Computed values

With r2SCAN, we obtain for a Cr-on-Se substitution (site 1 of 2) in epsilon-InSe (1 in every 16 substituted) a net spin moment of the cell of 4 μB and a largest spin moment on one atom of 4.094 μB.
With r2SCAN, we obtain for a Ge-on-N substitution (site 2 of 2) in β-NaFeO2-type MgN2Si (1 in every 16 substituted) a net spin moment of the cell of 1 μB and a largest spin moment on one atom of 0.232 μB.
With r2SCAN, we obtain for Ga substituting for Zn in Sr3Cu2Zn2Sb4 in P-3m1 (1 in 6) (remark: doubtful) a net spin moment of the cell of 0.333 μB and a largest spin moment on one atom of 0.046 μB.
With PBEsol, we obtain for a neutral S vacancy (site 5 of 5) in Hf3S5Se3Zr in P3m1, no. 156 (supercell of 36 atoms) a net spin moment of the cell of 0.000 μB and a largest spin moment on one atom of 0.000 μB.
Calculations on a neutral Se vacancy (site 2 of 2) in AgO5Se2 in P-1, no. 2 (supercell of 32 atoms) with sX-LDA yield a net spin moment of the cell of 0.000 μB and a largest spin moment on one atom of 0.883 μB.
With HSEsol, we obtain for the neutral Cr self-interstitial in CrO4Sn in I-4m2, no. 119 (supercell of 30 atoms) a net spin moment of the cell of 16 μB and a largest spin moment on one atom of 2.481 μB.
Calculations on a S-on-O substitution (4-fold site) in GdNiO3 in Pnma, no. 62 (1 in every 24 substituted) with HSE06 (remark: doubtful) yield a net spin moment of the cell of 64 μB.
With r2SCAN, we obtain for a neutral In vacancy in InNi6Sn in P4/mmm, no. 123 (supercell of 32 atoms) (remark: doubtful) a net spin moment of the cell of 7.061 μB.
With PBEsol+U, we obtain for a Ti-on-Ta substitution in BiK4O12Ta3 in Im-3m, no. 229 (1 in every 6 substituted) (remark: doubtful) a net spin moment of the cell of 0.232 μB and a largest spin moment on one atom of 0.017 μB.
Calculations on a neutral Mg-on-Ru antisite defect in Ca2MgO6Ru in C2/m, no. 12 (supercell of 40 atoms) with HSE06 yield a net spin moment of the cell of 2 μB and a largest spin moment on one atom of 0.771 μB.
With r2SCAN, we obtain for a Hg-on-In substitution in GaInO4Zn in R3m, no. 160 (1 in every 4 substituted) a net spin moment of the cell of 1 μB and a largest spin moment on one atom of 0.179 μB.
With r2SCAN, we obtain for a Si-on-As substitution in CsH6AsC2Se2 in C2/c, no. 15 (1 in every 4 substituted) a net spin moment of the cell of 1 μB and a largest spin moment on one atom of 0.273 μB.
With PBEsol, we obtain for a Fe-on-Co substitution in CoHfMoTi in F-43m, no. 216 (1 in every 8 substituted) (remark: doubtful) a net spin moment of the cell of 1.956 μB.
Calculations on a Mg-on-Sn substitution in atokite (Pd3Sn) (1 in every 8 substituted) with LDA (VWN) (remark: doubtful) yield a net spin moment of the cell of 0.000 μB.
With vdW-DF-C09, we obtain for the neutral Cl self-interstitial in Cl6GeKV in P312, no. 149 (supercell of 27 atoms) a net spin moment of the cell of 5 μB and a largest spin moment on one atom of 1.697 μB.
Calculations on a neutral Se vacancy in H2HfSe2 in P-1, no. 2 (supercell of 35 atoms) with PBEsol (remark: doubtful: it relaxed to a cell whose proportions differ from the given one's by over 8%) yield a net spin moment of the cell of 0.322 μB and a largest spin moment on one atom of 0.030 μB.
With AM05, we obtain for a neutral La vacancy in Br6K2LaRb in R3, no. 146 (supercell of 40 atoms) a net spin moment of the cell of 2.998 μB and a largest spin moment on one atom of 0.355 μB.
Calculations on a Ti-on-In substitution in AsGa2In2P3 in Amm2, no. 38 (1 in every 8 substituted) with r2SCAN+rVV10 yield a net spin moment of the cell of 1 μB and a largest spin moment on one atom of 0.783 μB.
Calculations on a S-on-Cl substitution (site 2 of 3) in Cl3N3Ti in P-1, no. 2 (1 in every 12 substituted) with r2SCAN+D3(BJ) yield a net spin moment of the cell of 1 μB and a largest spin moment on one atom of 0.603 μB.
Calculations on a Sn-on-As substitution in Al2As2Cs2O9 in P-1, no. 2 (1 in every 8 substituted) with r2SCAN yield a net spin moment of the cell of 1 μB and a largest spin moment on one atom of 0.843 μB.
With HSE06, we obtain for a Mn-on-Ge substitution in Ge2Hf3 in P4/mbm, no. 127 (1 in every 12 substituted) (remark: doubtful) a net spin moment of the cell of 3.096 μB.
With optB86b-vdW, we obtain for an Ir-on-Si substitution in thortveitite-type O7Sc2Si2 (1 in every 8 substituted) a net spin moment of the cell of 1 μB and a largest spin moment on one atom of 0.575 μB.
Calculations on a neutral O vacancy (site 5 of 5) in Ca2Cl2NiO10Te4 in P-1, no. 2 (supercell of 38 atoms) with SOGGA yield a net spin moment of the cell of 4.001 μB and a largest spin moment on one atom of 1.496 μB.
Calculations on a neutral Ba vacancy in AsBaO5Sc in C2/c, no. 15 (supercell of 32 atoms) with rVV10 yield a net spin moment of the cell of 2 μB and a largest spin moment on one atom of 0.572 μB.